r2SCAN gives the silicon–indium complex (Si(Ga)–In(Ga)) in hexagonal GaN (charge +1, C1 symmetry, local vibrational mode: the 7th highest of 7, in a phonon gap) a proportion of the vibrational mode's kinetic energy localised on the silicon of the defect of 0.41, a modal KE fraction (N neighbour, 1.79 Å from defect Si) of 0.12, a modal KE fraction (N neighbour, 1.77 Å from defect Si) of 0.06, a modal KE fraction (N neighbour, 1.78 Å from defect Si) of 0.06, a modal KE fraction (N neighbour, 1.76 Å from defect Si) of 0.05 and a tilt of the defect Si atom's oscillation direction away from the c-axis of 5 °.